Computed values

Within HISS, an O dangling bond (backed by one Hf) near the interface of amorphous HfO2 on monolayer WSe2 (1.2 Å into the amorphous HfO2 from interface 1, total charge 0, reaction: O-H → bare O + H on a nearby anion) (remark: one path at one site in one model; the atom ends bonded to another, not bare; not checked against measurements) is found to have a reverse barrier of 0.55 eV and a reaction energy (final less initial state) of 1.29 eV. Within PBEsol ΔSCF on r2SCAN+rVV10 geometries, a surface Hf atom (bonded to 4 O, and to O of the adsorbate; 0.8 Å below the adsorbate-free surface's top heavy atom) beside intact adsorbed HCOOH on bare monoclinic HfO2(001) (coverage 0.95 per nm²) (remark: its lab check passed, but had no case like this; the surface is metastable, as it has a lower form; its calibration, in a metal, may not carry over; at best metastable, as a reacted form is lower; a bond of the surface opens; less sure for a transition metal in a compound) is found to have a core-level Hf 4f7/2 binding energy (from the vacuum level of the adsorbate-free surface, calibrated to one measured line) of 21.64 eV. Within rev-vdW-DF2, an ordered monolayer of the thiol C6H5F9S (R-SH → RS* + ½ H2, R = 1H,1H,2H,2H-perfluorohexyl) on bare Al(111) (3.63 molecules per nm², 1 per cell) (remark: this kind of calculation missed its lab check; such tilts were far too large) is found to have a tilt of the tails from the surface normal of 38 degrees. Within ωB97M-V/SMD//B3LYP-D4, the aqueous cleavage of the Sn-O bond of Sn(OH)F2-OSn(OH)3 (a cluster model of SnO2) by HF with H3O⁺ (3 further explicit waters, etchant at 1 mol/L, its parts already together, a path on which the metal first binds the new group) (remark: this method missed its lab check; the metal has fewer neighbors than in many solids, so may react far more easily than its film; the metal may hold too few waters; ωB97M-V's barriers on metals are below measured ones; forms with a further bridge, which can be much lower, were left out) is found to have a Gibbs energy barrier at 25 °C (largest rise from the reactants or any minimum reached first) of 66.5 kJ/mol and a log10 of the Eyring rate per bond in s⁻¹ (25 °C, 1 mol/L of preassociated etchant) of 1.1.